Calculated properties

SrAgBi [P63/mmc] / r2SCAN with spin–orbit coupling (remark: The undoped crystal's own electrons and holes change the coefficient by 10 μV/K or more up to 10¹⁹ per cm³ at 300 K, up to 10²⁰ at 600 K and up to 10²⁰ at 900 K, and the second set's often at heavier doping and lower temperature too. Those values, of which some even have their sign reversed, hang on the overlap, and on giving electrons and holes the same relaxation time. r2SCAN can close a real gap) / intrinsic c-axis thermopower at 900 K: -27 μV/K